{"compound": "ZnO (zinc(II) oxide)", "system": "Ag-S pair (Ag_Zn–S_O), charge 0, spin 1/2, about C3v symmetry, nucleus: S with 3 Zn at 2.27 Å and 1 Ag at 2.32 Å, part of the defect, 2.32 Å from the atom with the most spin", "method": "r2SCAN on HSE06 geometries", "remark": "the isotropic part lacks core polarization", "isotropic hyperfine parameter a for ³³S [MHz]": 55.7, "³³S anisotropic hf interaction constant b (A_parallel = a_iso + 2b) [MHz]": 29.8}
{"compound": "CH3CH(CH3)OH adsorbed on Pt(111)", "method": "optB88-vdW//rev-vdW-DF2", "remark": "the same calculation in rev-vdW-DF2 missed its lab check", "surface binding energy of the adsorbate, E_b (negative if bound) [eV]": -0.82, "ΔE_form with CH4, H2O and H2 gases as the energy reference [eV]": 1.30}
{"compound": "a-In–Ga–Zn–O with cation ratio In:Ga:Zn = 1:4:1", "system": "O atom (bonded to 1 In and 2 Ga; to 1 In and 3 Ga without the defect; 2.10 Å from the defect) at an O vacancy holding two H (charge 0; as two H on metals; the missing O was bonded to 1 In, 1 Ga and 2 Zn; nearest metals Zn at 1.9 Å, Zn at 2.0 Å, In at 2.2 Å, Ga at 2.3 Å and Ga at 3.6 Å)", "method": "r2SCAN", "remark": "not checked against measurements; a learned potential made the glass; includes a lasting rearrangement of the glass; with the core hole its sign may differ", "O 1s binding energy shift in the initial-state approximation, relative to the O mean in the pristine film [eV]": 0.15, "initial-state chemical shift of the O 1s XPS binding energy from the same atom's defect-free value [eV]": 0.22}
{"compound": "AlN (aluminium nitride)", "system": "Li-vacancy pair (Li_Al–V_N), charge -2, spin 1/2, about Cs symmetry, nucleus: Al with 3 N at 1.90 to 1.92 Å, with the most spin", "method": "PBEsol on HSE06 geometries", "remark": "the isotropic part lacks core polarization", "isotropic component of the aluminum-27 hyperfine interaction [MHz]": 413, "axial part b of the aluminum-27 hyperfine interaction (A∥ = A_iso + 2b) [MHz]": 22.0}
{"compound": "Ge (germanium)", "system": "B-S pair (B_Ge–S_Ge), at the measured lattice, charge +1, C3v symmetry, atom: the defect's B, with 3 Ge as neighbours", "method": "r2SCAN", "largest eigenvalue of the on-site force-constant matrix (all other atoms held fixed) [eV/Å²]": 14.1, "on-site force constant along the intermediate principal axis (all other atoms fixed) [eV/Å²]": 14.1, "smallest eigenvalue of the on-site force-constant matrix with all other atoms held fixed [eV/Å²]": 3.83}
{"compound": "gaseous BCl2(NiPr2)⁻", "system": "doublet, anion of: dichloro(diisopropylamino)borane", "method": "ωB97X-D3(BJ)", "remark": "the ion is at best metastable", "minimum B–Cl distance between central atom and ligand [Å]": 1.885, "maximum centre-to-ligand B–Cl distance [Å]": 1.924, "boron–nitrogen distance [Å]": 1.465, "angle subtended at B by two Cl atoms [degrees]": 108, "min ∠Cl-B-N [degrees]": 114, "θ_max(Cl–B–N) [degrees]": 115}
{"compound": "monoclinic hafnium dioxide", "space_group": "P2_1/c, #14", "system": "oxygen divacancy (V_O–V_O), on the O site with 3 Hf neighbours at a mean 2.08 Å and the O site with 3 Hf neighbours at a mean 2.08 Å, net spin 1 μB at charge +3 and 0 μB at charge +2", "method": "DD-r2SCAN", "remark": "the pair isn't bound at some charges; the host also self-traps holes; such values missed their lab check", "emission bandwidth at 0 K for hole capture by a center of charge +2 [eV]": 0.43}
{"compound": "a-In–Ga–Zn–O with cation ratio In:Ga:Zn = 2:3:1", "system": "O atom (of a hydroxyl; neighbours Ga at 1.88 Å (which has 4 O), In at 2.22 Å (5 O); H at 0.978 Å; 0.98 Å from the defect) at interstitial H (charge +1; as a hydroxyl; nearest metals Ga at 2.3 Å, Zn at 2.5 Å, In at 2.6 Å, Ga at 3.0 Å and In at 3.2 Å), 1 eV broadening, energy scale calibrated to ZnO's measured peak", "method": "LAK with a full core hole on r2SCAN geometries", "remark": "not checked against measurements; a learned potential made the glass", "O K-edge absorption intensity at the top of peak 1 of 2 (as a cross section) [Mb]": 1.53, "σ_peak (O K-edge, 2nd of 2 peaks) [Mb]": 0.37}
{"compound": "gaseous NbO(OH)(OiPr)2", "system": "name: hydroxodiisopropoxooxoniobium", "method": "ωB97M-V//ωB97X-D3(BJ)", "O(2p) character of the hole left by vertical ionisation [%]": 73, "C(2p) character of the hole left by vertical ionisation [%]": 18, "H(1s) character of the hole left by vertical ionisation [%]": 5, "hole-orbital RMS radius (vertical ionisation) [Å]": 2.4}
{"compound": "β-Ga2O3", "space_group": "C2/m", "system": "Zn on Ga's site next to Zn on Ga's site, in its lowest form at each charge", "method": "r2SCAN", "remark": "the pair may not be bound; not checked against measurements", "minimum principal component of the elastic dipole tensor, charge state -2, Fermi level at the valence band maximum (positive for expansion) [eV]": 6.3, "middle of the three eigenvalues of the elastic dipole P, charge state q = -2, Fermi level pinned at the VBM, P > 0 for expansion [eV]": 6.5, "elastic dipole tensor, max. principal value (q = -2, E_F at VBM, > 0 for expansion) [eV]": 7.9}
{"compound": "reaction HCOOH* → HCO* + OH* on Ru(10-15) precovered with 1.8 acac per nm²", "system": "1.69 nm² cell, acac: acetylacetonate", "method": "RPBE//rev-vdW-DF2", "E_a from the adsorbed reactant [eV]": 0.45, "reverse barrier referenced to the products adsorbed separately [eV]": 1.45}
{"compound": "sandwich of non-crystalline HfO2 between TaN(001) slabs (oxygen content raised by 4.8 atoms per nm²)", "system": "O atom (bonded to 1 Ta at 1.99 Å and 2 Hf at 2.11 to 2.34 Å; 2.6 Å from the defect's centre; 1.9 Å into the amorphous HfO2 from the electrode's outer plane) at O on N's site (0.9 Å outside the electrode's outer plane) in a stack", "method": "r2SCAN", "remark": "one small model of the interface; the stack has a lower, rebuilt form", "O Bader charge (ground state) [e]": -1.32, "change in the atom's electron count on creating its core hole, for bands within about 1 eV of the Fermi level": -0.01}
{"compound": "a regular Al-O bond near the interface of Al2O3 on 4H-SiC(0001)", "system": "1.3 Å into the amorphous Al2O3 from interface 1, the Si face, (0001), of 4H-SiC against Al2O3, total charge 0, reaction: Al-O + H2 → Al-H + H-O", "method": "r2SCAN+rVV10 + transition-state theory with a kT/h prefactor", "remark": "one path at one site in one model; the bonds that change differ from those named; not checked against measurements", "log10 of the forward rate constant (s⁻¹) from the ZPE-corrected barrier at 125 °C": -1.1, "log10 of the forward rate constant (s⁻¹) from the ZPE-corrected barrier at 400 °C": 4.8, "log10 of the reverse-reaction rate per second with zero-point vibrational energy correction, 125 °C": 10.6, "log10 of the reverse-reaction rate per second with zero-point vibrational energy correction, 400 °C": 11.8}
{"compound": "a-Al2O3/a-InGaZn4O7 stack", "system": "O vacancy with 2 N in place of 2 O beside it (charge +3; spin moment 1 μB; 0.8 Å into the amorphous Al2O3 from the interface; nearest its centre are N at 0.2 Å, N at 1.3 Å and Al at 1.9 Å) in a stack", "method": "PBEsol on HSE06 geometries", "remark": "atoms' shifts narrowly missed their lab check; one small model of the interface; includes a wider rearrangement of the stack; atoms move off their sites", "defect-induced initial-state ΔE_B(O 1s) for one atom at a distance of 4.0 Å from the defect center [eV]": 1.03}
{"compound": "C2H5 adsorbed on Al/Cu-terminated η2-CuAl(001) (axes b < c < a)", "method": "r2SCAN+rVV10//rev-vdW-DF2", "remark": "the same calculation in rev-vdW-DF2 missed its lab check", "formation energy referenced to gas-phase CH4 and H2 [eV]": 0.77}
{"compound": "a-SiO2/a-InGaZnO4 stack", "system": "added C atom (bonded to 2 O at 1.25 to 1.27 Å and 1 In at 2.23 Å; 4.1 Å into the amorphous InGaZnO4 from the interface) at C on O's site with added H (charge +5; 5.2 Å into the amorphous InGaZnO4 from the interface) in a stack", "method": "HSE06 ΔSCF", "remark": "atoms' shifts narrowly missed their lab check; one small model of the interface; includes a wider rearrangement of the stack; an unsure alignment; atoms move off their sites", "XPS binding energy of C 1s from the valence-band edge of amorphous InGaZnO4, with single-line calibration to experiment [eV]": 285.81}